formula & symmetry & system & theory & remark & result \\
\hline
TiPdSi & Pnma & Al at the Si position, site fraction 1/8 & DFT-HSE06 & - & theoretical gap between filled and empty levels 0.000 eV \\
In3Al4As4Sb3 & P1 & neutral As vacancy (site 3 of 4), 42-atom supercell & DFT (LDA) & - & theoretical gap between filled and empty levels 0.000 eV \\
ordered Sn0.5Ge2Si0.5N4 & F-43m & neutral Ge-on-N antisite defect (next to 3 Ge and 1 Si), 28-atom supercell & r2SCAN+D3(BJ) & - & theoretical gap between filled and empty levels 0.000 eV \\
Na2Li2RuO4 & C2/m & Mg substituting for Li, 1 in 6 & r2SCANh & not the ground state & theoretical gap between filled and empty levels 0.342 eV; net spin moment of the cell 5 μB; largest spin moment on one atom 1.167 μB \\
ordered Cs0.4Li0.6Br & C2/m & Se at the Br position (4-fold site), site fraction 1/15 & CAM-B3LYP & - & theoretical gap between filled and empty levels 5.071 eV; net spin moment of the cell 1 μB; largest spin moment on one atom 0.492 μB \\
half-Heusler LiAlSi & - & Sb at the Si position, site fraction 1/16 & N12 & - & theoretical gap between filled and empty levels 0.000 eV \\
tetragonal silicon(IV) sulfide & - & Cr at the Si position, site fraction 1/8 & DFT-HSE06 & - & theoretical gap between filled and empty levels 1.612 eV \\
InSb5Te9 & P1 & neutral Te vacancy (site 3 of 9), 30-atom supercell & r2SCAN+D3(BJ) & - & theoretical gap between filled and empty levels 0.000 eV \\
Ag5InF8 & I-4 & neutral Ag vacancy (4-fold site), 28-atom cell & HSEsol & - & theoretical gap between filled and empty levels 1.306 eV; net spin moment of the cell 1 μB; largest spin moment on one atom 0.612 μB \\
Li2EuGeS4 & I-42m & Cd substituting for Li, 1 in 8 & DFT-PBEsol & - & theoretical gap between filled and empty levels 0.000 eV \\
SrAuBi & P63mc & - & DFT-r2SCAN & - & theoretical gap between filled and empty levels 0.000 eV \\
Ti4AlN3 MAX phase & - & Cd at the Ti position (3-fold site), Cd doping level: 12.5% & DFT-HSE06 & - & theoretical gap between filled and empty levels 0.059 eV \\
Ti2PtPdGe2 & Pm & neutral Ge vacancy (site 6 of 8), 48-atom supercell & HSEsol & - & theoretical gap between filled and empty levels 0.187 eV \\
PdSiS2Se & C2/m & Bi substituting for Se, 1 in 6 & DFT-HSE06 & - & theoretical gap between filled and empty levels 0.924 eV; net spin moment of the cell 1 μB; largest spin moment on one atom 0.175 μB \\
chalcopyrite magnesium germanium diphosphide & - & As at the Mg position, site fraction 1/8 & DFT-HSE06 & - & theoretical gap between filled and empty levels 0.000 eV \\
Sc2InN3 & P4/mmm & S at the N position (next to 1 In and 5 Sc), site fraction 1/24 & AM05 & - & theoretical gap between filled and empty levels 0.000 eV \\
AgIn3P2Te2 & P-4m2 & Sb at the In position (next to 2 P and 2 Te), site fraction 1/12 & r2SCAN+rVV10 & - & theoretical gap between filled and empty levels 0.032 eV \\
2H-molybdenum(IV) selenide & - & Pt at the Mo position, site fraction 1/8 & SG4 & - & theoretical gap between filled and empty levels 0.151 eV \\
InGa6As3Sb4 & Imm2 & neutral Ga vacancy (site 4 of 6), 28-atom cell & r2SCAN+SOC & - & theoretical gap between filled and empty levels 0.000 eV \\
ordered Ba0.5Ca0.5As & P-6m2 & - & DFT-PBEsol & - & theoretical gap between filled and empty levels 0.000 eV \\
In3Ga4P3As4 & R3m & Ge at the In position (next to 4 As), site fraction 1/9 & DFT-PBEsol & doubtful: it relaxed to a cell whose proportions differ from the given one's by over 8% & theoretical gap between filled and empty levels 0.000 eV \\
Y2S2Se & Immm & P at the S position, site fraction 1/14 & HISS & - & theoretical gap between filled and empty levels 1.575 eV; net spin moment of the cell 1 μB; largest spin moment on one atom 0.579 μB \\
KMnF3 (potassium trifluoromanganate) & I4/mcm & Cr at the Mn position, site fraction 1/8 & HSEsol & - & theoretical gap between filled and empty levels 3.280 eV; net spin moment of the cell 1 μB; largest spin moment on one atom 4.416 μB \\
Sn2PtS2Se4 & P3m1 & As substituting for S (next to 3 Pt), 1 in 8 & DFT-HSE06 & - & theoretical gap between filled and empty levels 0.000 eV \\